First-principles data

| Compound | Symmetry | System | Functional | Remark | Result |
|---|---|---|---|---|---|
| BaRh2GeP | I4mm | - | DFT-PBEsol | - | volume per atom 20.1 Å3/atom |
| MgAg₂SiS₄ | I4̄2m | at 4 GPa | SCAN+rVV10 | - | calculated min. direct gap 2.185 eV |
| YBiO₂S | P3m1 | - | MACE-MPA-0+D3(BJ) (machine-learned potential) | - | wavenumber of the lowest-lying optical phonon at the Brillouin zone centre (negative if imaginary) 93.93 cm⁻¹ |
| Zn6S5Te | Cm | +2% uniaxial strain along [010], other dimensions held | DFT-r2SCAN | without LO-TO splitting | highest-frequency Γ mode without LO–TO splitting 331 cm⁻¹ |
| CsRbGeBr₄ | I4mm | +1% isotropic strain within the (110) plane | DFT-PBEsol | doubtful | one-third of the trace of the high-frequency dielectric tensor 5.261; static refractive index n(0) averaged over directions 2.294 |
| Cd₅S₄Se | R3m | - | DFT-r2SCAN | doubtful | one-third of the trace of the high-frequency dielectric tensor 5.718; static refractive index n(0) averaged over directions 2.391 |
| SrClBr | R3̄m | -0.5% isotropic strain within the (112̄0) plane | DFT-PBEsol | - | calculated min. direct gap 4.766 eV |
| K₂Tl₃InBr₆ | C2 | +1.5% isotropic strain within the (001) plane | LAK | - | calculated band-gap energy 2.82 eV |
| TaV₃P₂ | I4mm | - | DFT-PBEsol | - | N(E) within ~0.2 eV of EF 0.810 states/eV per atom; elastic constant C11 245.6 GPa; elastic constant C12 248.9 GPa; elastic constant C13 159.6 GPa; elastic constant C33 431.6 GPa; elastic constant C44 113.4 GPa |
| Pt₄Pd₄ZnAg | C2/m | - | DFT (LDA) | doubtful: it includes the strain energy of another functional's geometry | formation energy -0.10 eV/atom |
| Cd₂SSe | P4̄m2 | - | DFT (LDA) | - | calculated band-gap energy 0.62 eV |
| In₃Ga₂As₂Sb₃ | R3m | - | HISS | - | calculated band-gap energy 0.24 eV |